First-principles data

monoclinic ZrTe3 in P2_1/m, Br atom occupying a Te lattice site (site 3 of 3), 1 of 24 replaced / r²SCAN+D3(BJ) / lattice parameter along the a axis 5.906 Å / lattice parameter b 3.930 Å / cell parameter along the c axis 10.19 Å / average distance from the dopant site to its 4 nearest neighbors 3.083 Å / change in average atomic volume 0.084 %